Crystal	Symmetry	Functional	R at λ = 450 nm [%]	R at λ = 550 nm [%]	R at λ = 633 nm [%]	R at λ = 650 nm [%]
BaCuAl₆	P4/mmm	r2SCAN	61	57	56	55
Cu₃Sn₄O₁₂	Im3̄	r2SCAN	18	21	27	27
Rb₂Pt₂Cd	R3̄m	r2SCAN+rVV10	28	40	43	43
K₄NaU₃O₁₂	Im3̄m	r2SCAN	16	15	12	12